First-principles data

| Compound | Symmetry | System | Method | Density of states within about 0.2 eV of the Fermi energy [states/eV per atom] | avg. in-plane stress (+ = tension) [GPa] |
|---|---|---|---|---|---|
| Cr2NbWN4 | P3m1 | +1.6% biaxial strain in the (0001) plane | r2SCAN | 0.386 | 7.739 |